Calculated properties

crystal & symmetry & case & functional & remark & result & expt. \\
\hline
EuCo$_{4}$Sn$_{6}$ & I$\bar{4}$2m & - & PBE+U & - & energy of formation -0.22 eV/atom & - \\
ordered Mg$_{0.75}$Cd$_{0.25}$S & P$\bar{4}$3m & - & GW (G0W0@PBEsol) & - & theoretical band gap 4.06 eV & - \\
TiF$_{3}$ & - & two-dimensional structure, -1% biaxial strain in its plane & DFT-PBEsol & doubtful: a reported test of magnetic order or of stability may not show what is said of it & net moment 0.25 μB/atom & - \\
ordered Si$_{0.5}$Sn$_{0.5}$ & P6$_{3}$mc & - & HSE06@PBE & - & theoretical band gap 0.95 eV & - \\
ordered Mg$_{0.25}$Zn$_{0.75}$S & Pmc2$_{1}$ & - & DFT-PBEsol & - & volume 20.0 Å³/atom & - \\
PdNiAu$_{2}$Sn$_{4}$ & P$\bar{3}$m1 & -1.2% biaxial strain in the (0001) plane & MACE-MPA-0 (machine-learned potential) & - & energy relative to the unstrained cell 2.801 meV/atom; mean in-plane stress, positive in tension -1.762 GPa & - \\
AuSe$_{3}$ & P4/mmm & - & PBE+D4 & - & density of states within about 0.2 eV of the Fermi level 0.440 states/eV per atom; mean Fermi velocity 11.29 10⁵ m/s & - \\
Ga$_{2}$CS & R3m & - & PET-MAD-S 1.6 (machine-learned potential) & - & elastic constant C44 39.41 GPa & - \\
β-quartz SiO$_{2}$ & - & - & DFT-PBEsol & doubtful & hole mass (harmonic mean over directions) 2.678 m_e & - \\
Ga$_{4}$Al$_{3}$As$_{7}$ & Cm & +1.2% biaxial strain in the (100) plane & GFN1-xTB (tight binding) & - & volume 23.4 Å³/atom & - \\
Cd2SeTe & R3m & +3% biaxial strain in the (0001) plane & DFT-r2SCAN & - & theoretical band gap 0.63 eV & - \\
TiW$_{4}$Ru$_{5}$ & P4/mmm & - & DFT-PBEsol & - & volume 14.5 Å³/atom & - \\
CuSb$_{4}$AlTe$_{8}$ & C2/m & +2% uniaxial strain along [010] & rev-vdW-DF2 & - & volume 29.8 Å³/atom & - \\
RuAsSb & Pmn2$_{1}$ & - & PET-OMat-S (machine-learned potential) & - & shear modulus (Hill average) 76.45 GPa; Young's modulus (Hill average) 191.2 GPa; Poisson's ratio (Hill average) 0.251; longitudinal speed of sound in a polycrystal 5.208 km/s; transverse speed of sound in a polycrystal 3.004 km/s; elastic Debye temperature 369.2 K & - \\
HfTiN & Pmn21 & - & DFT-PBE & - & energy of formation -1.25 eV/atom & - \\
TiMoS$_{5}$ & Pm & on the lattice of HfMoS5 & DFT-PBEsol & - & theoretical band gap 0.00 eV & - \\
V2Te3 & R-3 & -2% biaxial strain in the (0001) plane & DFT-PBEsol & - & density of states within about 0.2 eV of the Fermi level 1.115 states/eV per atom; spin polarisation near the Fermi level 73.37 %; largest spin moment on one atom 1.940 μB & - \\
L12 Pd$_{3}$Au & Pm$\bar{3}$m & - & PBEsol+SOC & - & density of states within about 0.2 eV of the Fermi level 1.304 states/eV per atom; mean Fermi velocity 2.921 10⁵ m/s & - \\
SrRuO3 & I4/mcm & - & revPBE & - & net moment 0.36 μB/atom & SrRuO3 (GdFeO3-type orthorhombic perovskite, Pnma): saturation moment per atom 0.32 μB (approximate) \\
Sr2TiSnO6 & P4mm & - & DFT (LDA) & - & energy of formation -3.09 eV/atom & - \\
Sn3S5Se & P3m1 & - & HSE06@PBE & - & theoretical band gap 1.44 eV & - \\
HfSiO4 & I41/amd & +1.12% shear strain between [100] and [001] & HSE06@PBE & - & theoretical smallest direct gap 7.651 eV & - \\
ordered PbZr$_{0.5}$Hf$_{0.5}$O$_{3}$ & Pmm2 & +2% biaxial strain in the (001) plane, other dimensions held & DFT-r2SCAN & - & energy relative to the unstrained cell 11.38 meV/atom; mean in-plane stress, positive in tension 6.401 GPa & - \\
cubic PbMoO$_{3}$ & - & - & DFT-PBEsol & - & volume 12.5 Å³/atom & - \\
Hf$_{2}$PtS$_{5}$Se & - & two-dimensional structure, +2% uniaxial strain in its plane, at right angles to a shortest lattice vector & MACE-MPA-0 (machine-learned potential) & - & energy relative to the unstrained cell 2.224 meV/atom; uniaxial stress, positive in tension 0.965 N/m & - \\
ScRuGa$_{2}$ & Fm$\bar{3}$m & - & DFT-PBEsol & - & density of states within about 0.2 eV of the Fermi level 0.420 states/eV per atom; mean Fermi velocity 5.440 10⁵ m/s & - \\
CdI2-type SnSe$_{2}$ & - & +4.5% shear strain between [1-100] and [11-20] & DFT (LDA) & - & energy relative to the unstrained cell 5.998 meV/atom; shear stress 1.741 GPa & - \\
YTiSO$_{6}$ & P312 & - & DFT-PBE & - & density 4.269 g/cm³; mean distance to the nearest neighbour 1.854 Å; lattice constant a 4.974 Å; lattice constant c 4.808 Å; mean distance from the Y site to its 6 nearest neighbours 2.310 Å & - \\
NbMo3O8 & C2/m & - & SCAN & doubtful: the average over energy may be far from the value at the Fermi level itself, and can even change the other way & density of states within about 0.4 eV of the Fermi level 0.405 states/eV per atom & - \\
B$_{2}$SbAs & Pm & - & CHGNet 0.3.0 (machine-learned potential) & - & volume 16.2 Å³/atom & - \\
double perovskite Ba$_{2}$CaIrO$_{6}$ & - & +2.4% uniaxial strain along [001] & DFT-r2SCAN & not the ground state & largest spin moment on one atom 0.000 μB & - \\
ordered In$_{0.5}$Sc$_{0.5}$N & P4/mmm & - & DFT-PBE & doubtful & hole mass (harmonic mean over directions) 0.542 m_e & - \\